DFT results

Task: estimate the DFT-r2SCAN result for the bound He–vacancy pair, with the vacancy on the O site, in ruthenium dioxide in P4$_2$/mnm, tetragonal (He next to 3 Ru and 1 O) (remark: run without spin, though r2SCAN would give the crystal moments).
Answer: shortest He-Ru interatomic distance 2.06 angstrom, shortest He-O interatomic distance 2.59 angstrom and distance from He to the nearest ideal O lattice site (vacant) 0.13 angstrom